C substituting for Si near the SiO₂/4H-SiC interfaces on the (0001) and (000-1) faces, model 3, Si-face (0001) 4H-SiC/a-SiO₂ interface 1, site 5.1 Å into the SiO₂, bonded to 4 O by TASK (remark: one site in one model; shallow levels aren't counted) → charge state stable throughout the bandgap of 4H-SiC 0.00 e